orthorhombic HfO2 (hafnium oxide) (Pmn2_1, No. 31), (010) slab, 10.2 Å film by HSE06 -> calculated Eg 5.4 eV [expt.: bulk HfO2 (monoclinic, P21/c): band gap = 5.8 eV]
monoclinic intermetallic Y6Mg3ZnGa2 (Cm, No. 8) by r2SCAN -> calculated Eg 0.0 eV
tetragonal Al2CO(110) (I-42d, No. 122), 6.2 Å film by HSE06 -> calculated Eg 2.2 eV
rhombohedral intermetallic Sc4PdCu2Ga (R-3m, No. 166) by HISS -> calculated Eg 0.0 eV
Zr2Pt2GaBi (I-42d) by WC -> calculated Eg 0.9 eV
intermetallic LuZnSn2, (100) surface slab, about 8 Å thick, with Y for the outermost Lu by WC -> calculated Eg 0.0 eV
baryte (BaSO4) by HSE12+SOC -> calculated Eg 8.6 eV
URe2 (P63/mmc) by HSE06 -> calculated Eg 0.0 eV
tetragonal intermetallic ZrCd(110) (P4/nmm, No. 129), 4.3 Å film by HISS -> calculated Eg 0.0 eV
monoclinic Ti4Ge2SnPb (P2/m, No. 10) by HSE06 -> calculated Eg 0.0 eV
monoclinic Ca3Pt4Si2 (calcium platinum silicide) (C2/m, No. 12), (010) slab, 6.4 Å film by rMS-RPBEl -> calculated Eg 0.0 eV
tetragonal LaCu2GaGe (lanthanum copper gallium germanide) (P4/nmm, No. 129), (100) slab, 6.3 Å film by HISS -> calculated Eg 0.0 eV
PdCuBr6 (C2/m), sheet, 2 layers by HSE12 -> calculated Eg 1.7 eV
tetragonal intermetallic Ca2Pd3(100) (P4/mbm, No. 127), 3.5 Å film by HSE06 -> calculated Eg 0.0 eV
orthorhombic Mn2HfWO8 (manganese hafnium tungsten oxide) (Cmmm, No. 65) by HSE06 (remark: not the ground state) -> calculated Eg 2.5 eV
hexagonal intermetallic Mg3La3Au2In (P-62m, No. 189) by HISS -> calculated Eg 0.0 eV